{"compound": "SiTe", "space_group": "P-3m1", "system": "I substituting for Te (site 3 of 3), 1 in 24", "method": "HSEsol", "D(E) averaged from about 0.4 eV below to about 0.4 eV above EF [states/eV per atom]": 0.133}
{"compound": "intermetallic Pd6CuIn", "space_group": "P4/mmm", "method": "r²SCAN", "D(E) averaged from about 0.4 eV below to about 0.4 eV above EF [states/eV per atom]": 0.832}
{"compound": "AgCu2TiS4 (silver copper titanium sulfide)", "space_group": "I-42m", "system": "substitutional antimony on the sulfur site (Sb_S), 1 in every 16 substituted", "method": "r²SCAN", "D(E) averaged from about 0.4 eV below to about 0.4 eV above EF [states/eV per atom]": 0.561}
{"compound": "β-NiAl", "system": "substitutional magnesium on the nickel site (Mg_Ni), 1 in every 16 substituted", "method": "optB86b-vdW", "D(E) averaged from about 0.4 eV below to about 0.4 eV above EF [states/eV per atom]": 0.407}
{"compound": "intermetallic Y4Au3Al", "space_group": "Pmm2", "system": "substitutional indium on the gold site (In_Au) (site 1 of 3), 1 in every 12 substituted", "method": "PBEsol", "D(E) averaged from about 0.4 eV below to about 0.4 eV above EF [states/eV per atom]": 0.838}
{"compound": "Hf2ZrS4Te2", "space_group": "P-3m1", "system": "neutral Te-on-S antisite (next to 3 Hf), 36-atom cell", "method": "HSE06+D3(BJ)", "D(E) averaged from about 0.4 eV below to about 0.4 eV above EF [states/eV per atom]": 0.149}
{"compound": "intermetallic Ba2Pd3Ga4Sn", "space_group": "C222", "system": "substitutional zinc on the gallium site (Zn_Ga) (site 1 of 3), 1 in every 12 substituted", "method": "HSEsol", "remark": "doubtful: a reported test of magnetic order or of stability may not show what is said of it", "D(E) averaged from about 0.4 eV below to about 0.4 eV above EF [states/eV per atom]": 0.421}
{"compound": "intermetallic Mg14AlSn", "space_group": "P312", "system": "neutral magnesium vacancy (V_Mg) (next to 1 Al, 10 Mg and 1 Sn), 48 atoms per supercell", "method": "LAK", "D(E) averaged from about 0.4 eV below to about 0.4 eV above EF [states/eV per atom]": 0.402}
{"compound": "Y5Ge3O", "space_group": "P6_3/mcm", "system": "substitutional nitrogen on the oxygen site (N_O), 1 in every 4 substituted", "method": "r²SCAN+rVV10", "D(E) averaged from about 0.4 eV below to about 0.4 eV above EF [states/eV per atom]": 0.326}
{"compound": "TaMoN", "space_group": "P4/nmm", "system": "Li substituting for Mo, 6.25% Li", "method": "N12", "D(E) averaged from about 0.4 eV below to about 0.4 eV above EF [states/eV per atom]": 0.325}
{"compound": "Ag3Cu2Al5", "space_group": "Cm", "system": "Zn substituting for Al (next to 1 Ag, 6 Al and 5 Cu), 1 in 15", "method": "r²SCAN", "D(E) averaged from about 0.4 eV below to about 0.4 eV above EF [states/eV per atom]": 0.226}
{"compound": "Ti3B4 (titanium boride)", "space_group": "Immm", "method": "LDA", "D(E) averaged from about 0.4 eV below to about 0.4 eV above EF [states/eV per atom]": 0.425}
{"compound": "LaYGeSe", "space_group": "R3m", "system": "neutral germanium-on-selenium antisite (Ge_Se), 28 atoms per supercell", "method": "r²SCAN", "D(E) averaged from about 0.4 eV below to about 0.4 eV above EF [states/eV per atom]": 0.456}
{"compound": "intermetallic Mg6AuBi2", "space_group": "P-62m", "system": "neutral gold-on-bismuth antisite (Au_Bi), 27 atoms per supercell", "method": "PBEsol", "D(E) averaged from about 0.4 eV below to about 0.4 eV above EF [states/eV per atom]": 0.329}
{"compound": "B2 VRu", "system": "substitutional molybdenum on the ruthenium site (Mo_Ru), 1 in every 16 substituted", "method": "SOGGA11", "D(E) averaged from about 0.4 eV below to about 0.4 eV above EF [states/eV per atom]": 1.398}
{"compound": "Ta2Sn3Se10 (tantalum tin selenide)", "space_group": "P-1", "system": "neutral selenium vacancy (V_Se) (site 2 of 5), 30 atoms per supercell", "method": "rVV10", "remark": "doubtful: the average over energy may be far from the value at the Fermi level itself, and can even change the other way", "D(E) averaged from about 0.4 eV below to about 0.4 eV above EF [states/eV per atom]": 0.325}